## triclinic CuWO4, (100)-oriented surface, 4.6 Å film
HSE06 results
remark: not the ground state
calculated E_gap: 2.23 eV
experimental value: bulk CuWO4 (P-1): band gap = 2.3 eV